When the dissociation of adsorbed N₂H₄ into 2 adsorbed NH₂ on Ru(101̄5) with 5.9 preadsorbed C₂H₅ per nm² (lateral cell area: 1.35 nm²) is calculated with r2SCAN+rVV10//rev-vdW-DF2 (remark: the same calculation in rev-vdW-DF2 missed its lab check on clean surfaces' barriers; the layer has a lower arrangement that the search missed; the layer rearranges into a higher form than its reference, and a lower one may exist; the search may have missed a lower arrangement of the layer; any barrier to entering the layer is left out), the Ea,app (from the gas-phase reactant) is -0.32 eV.